YSc₂AlN₄ [No. 160]; DFT-LDA; length of lattice vector a: 3.149 angstrom; unit-cell parameter c: 30.61 angstrom; volumetric mass density: 4.964 g/cm³; nearest-neighbor distance averaged over all atoms: 2.196 angstrom; shortest nearest-neighbor distance: 2.121 angstrom